Ti2NbSi2Ge (P2/m) (+3% biaxial strain parallel to (001)) was studied in DFT-r2SCAN, where its density of states within about 0.2 eV of the Fermi energy equals 0.456 states/eV per atom, its ΔE vs. the undeformed cell equals 17.94 meV/atom and its average in-plane stress (σ_xx + σ_yy)/2 (tensile > 0) equals 6.391 GPa. NiPtGeSi (Pm) (+2% biaxial strain parallel to (100)) was studied in DFT-PBE, where its density of states within about 0.2 eV of the Fermi energy equals 0.321 states/eV per atom, its ΔE vs. the undeformed cell equals 7.565 meV/atom and its average in-plane stress (σ_xx + σ_yy)/2 (tensile > 0) equals 3.732 GPa. AlAg (R-3m) was studied in r2SCAN+D3(BJ), where its density of states within about 0.2 eV of the Fermi energy equals 0.314 states/eV per atom and its average v_F equals 9.637 10⁵ m/s. MoNiP2 (P6_3/mmc) was studied in DFT (LDA), where its density of states within about 0.2 eV of the Fermi energy equals 0.287 states/eV per atom. Within DFT-PBEsol, MoTa (Cmmm) is found to have a density of states within about 0.2 eV of the Fermi energy of 0.663 states/eV per atom, an average v_F of 7.006 10⁵ m/s, a polycrystalline shear modulus in the Voigt-Reuss-Hill approximation of 86.36 GPa, a Young's modulus (Voigt–Reuss–Hill average) of 231.6 GPa, a Hill-averaged Poisson ratio of 0.341 and a longitudinal wave velocity of the polycrystalline aggregate of 5.045 km/s. Co3RuGeSi3 (R3) (7.5 GPa) was studied in DFT-PBE, where its density of states within about 0.2 eV of the Fermi energy equals 0.514 states/eV per atom, its spin polarization near the Fermi level equals -58.11 % and its highest spin moment of any atom equals 0.314 Bohr magnetons. Nb2CN (R-3m) (-1% biaxial strain parallel to (10-10)) was studied in DFT-PBEsol, where its density of states within about 0.2 eV of the Fermi energy equals 0.314 states/eV per atom, its average v_F equals 7.258 10⁵ m/s, its ΔE vs. the undeformed cell equals 4.222 meV/atom and its average in-plane stress (σ_xx + σ_yy)/2 (tensile > 0) equals -6.121 GPa. TiVSi4 (F222) (+1% biaxial strain in the (100) plane) was studied in DFT-PBEsol, where its density of states within about 0.2 eV of the Fermi energy equals 0.345 states/eV per atom, its ΔE vs. the undeformed cell equals 3.409 meV/atom and its average in-plane stress (σ_xx + σ_yy)/2 (tensile > 0) equals 3.968 GPa. Within PBE+rVV10L, V2O3 (R-3m) is found to have a density of states within about 0.2 eV of the Fermi energy of 0.455 states/eV per atom. Within DFT-r2SCAN, In3Au (P6_3/mmc) (at the lattice parameters of NiIn3) (remark: doubtful) is found to have a density of states within about 0.2 eV of the Fermi energy of 0.386 states/eV per atom. Within WC, L11 CuNi (remark: doubtful) is found to have a density of states within about 0.2 eV of the Fermi energy of 0.847 states/eV per atom. AlW4Ti2Ta (P4/mmm) was studied in SCAN, where its density of states within about 0.2 eV of the Fermi energy equals 1.103 states/eV per atom.